With PBE, we obtain for rutile-type WO₂ an enthalpy of formation of -1.85 eV per atom. Experiment gives WO2 (P21/c) a formation enthalpy of -589.5 kJ/mol (298.15 K).
Calculations on an In₂AlP₂As(112̄0) slab [P3m1] (6.2-Å-thick slab) with PBE yield a theoretical energy gap of 0.71 eV.